Computed values

Within r²SCAN, hexagonal SrHgPb in P6_3mc, no. 186 is found to have a volume of 30.5 Å³/atom.